At the EAM (force field) level, Ti₂MoAu in Fm-3m shows a longitudinal speed of sound in a polycrystal of 4.604 km/s, a transverse speed of sound in a polycrystal of 1.978 km/s and an elastic Debye temperature of 255.8 K.

According to DFT-PBEsol, LaInZnSn in Pmmm has a longitudinal speed of sound in a polycrystal of 3.782 km/s, a transverse speed of sound in a polycrystal of 2.137 km/s and an elastic Debye temperature of 243.8 K.

At the DFT-PBEsol level, CrMn₂Pt in P4/mmm (remark: doubtful) shows a longitudinal speed of sound in a polycrystal of 5.509 km/s, a transverse speed of sound in a polycrystal of 3.369 km/s and an elastic Debye temperature of 479.7 K.

According to DFT-PBEsol, Y2RuFeZn in Imm2 has a longitudinal speed of sound in a polycrystal of 4.606 km/s, a transverse speed of sound in a polycrystal of 2.341 km/s and an elastic Debye temperature of 294.2 K.

At the DFT (LDA) level, CuGaSeS in Cc shows a longitudinal speed of sound in a polycrystal of 4.992 km/s, a transverse speed of sound in a polycrystal of 2.527 km/s and an elastic Debye temperature of 313.2 K.

According to PET-MAD-S 1.6 (machine-learned potential), CaYIr₄ in F-43m has a longitudinal speed of sound in a polycrystal of 4.424 km/s, a transverse speed of sound in a polycrystal of 2.237 km/s and an elastic Debye temperature of 286.0 K.

At the DFT-PBEsol level, Sc6Ir3NiPd2 in Cmmm shows a longitudinal speed of sound in a polycrystal of 4.894 km/s, a transverse speed of sound in a polycrystal of 2.469 km/s and an elastic Debye temperature of 323.9 K.

According to PET-MAD-S 1.6 (machine-learned potential), In3Ga3Sb2As2P2 in Cm has a longitudinal speed of sound in a polycrystal of 4.315 km/s, a transverse speed of sound in a polycrystal of 2.428 km/s and an elastic Debye temperature of 269.7 K.

At the DFT-PBEsol level, Na₄AlInI₆ in C2/m (remark: doubtful: it relaxed to a cell whose proportions differ from the given one's by over 8%) shows a longitudinal speed of sound in a polycrystal of 2.648 km/s, a transverse speed of sound in a polycrystal of 1.403 km/s and an elastic Debye temperature of 143.4 K.

According to DFT-HSE06, Na₂YScSeS₃ in Pm has a longitudinal speed of sound in a polycrystal of 5.261 km/s, a transverse speed of sound in a polycrystal of 3.116 km/s and an elastic Debye temperature of 365.9 K.

According to PET-OMAD-S (machine-learned potential), Li₂BeSi in F-43m has a longitudinal speed of sound in a polycrystal of 8.568 km/s, a transverse speed of sound in a polycrystal of 5.335 km/s and an elastic Debye temperature of 773.0 K.

According to DFT-PBEsol, MnVCo6In4 in C2/m has a longitudinal speed of sound in a polycrystal of 5.183 km/s, a transverse speed of sound in a polycrystal of 2.659 km/s and an elastic Debye temperature of 372.2 K.

At the SevenNet-l3i5 (machine-learned potential) level, ZnCuSi in F-43m shows a longitudinal speed of sound in a polycrystal of 4.515 km/s, a transverse speed of sound in a polycrystal of 1.904 km/s and an elastic Debye temperature of 257.1 K.

At the PET-MAD-S 1.6 (machine-learned potential) level, FrCsAgGaCl6 in F-43m shows a longitudinal speed of sound in a polycrystal of 3.443 km/s, a transverse speed of sound in a polycrystal of 1.886 km/s and an elastic Debye temperature of 208.0 K.

At the SevenNet-l3i5 (machine-learned potential) level, Ta₃Ni in Pm-3n shows a longitudinal speed of sound in a polycrystal of 4.332 km/s, a transverse speed of sound in a polycrystal of 2.023 km/s and an elastic Debye temperature of 265.3 K.

At the SOGGA11 level, CaMgIn₂ in Fm-3m shows a longitudinal speed of sound in a polycrystal of 3.264 km/s, a transverse speed of sound in a polycrystal of 1.562 km/s and an elastic Debye temperature of 173.0 K.